Computed values

CaLa2InO in P4/mmm
functional: HISS
density of states within about 0.4 eV of the Fermi level: 0.407 states/eV per atom

TiRhCo4 in F-43m, Zr substituting for Ti (Zr(Ti)), 1/4 substitution
functional: GGA-PBEsol
density of states within about 0.4 eV of the Fermi level: 1.264 states/eV per atom
spin polarisation near the Fermi level: -57.39 %
net spin moment of the cell: 24.56 μB
largest spin moment on one atom: 1.546 μB

zeta-FeZn13, Ga substituting for Zn (Ga(Zn)) (site 1 of 5), doped with 3.85% gallium
functional: BEEF-vdW
density of states within about 0.4 eV of the Fermi level: 0.297 states/eV per atom

NbMnRh6 in P4/mmm, W substituting for Nb (W(Nb)), 1/4 substitution
functional: r²SCAN
density of states within about 0.4 eV of the Fermi level: 0.854 states/eV per atom
spin polarisation near the Fermi level: 14.93 %
net spin moment of the cell: 15.3 μB
largest spin moment on one atom: 3.972 μB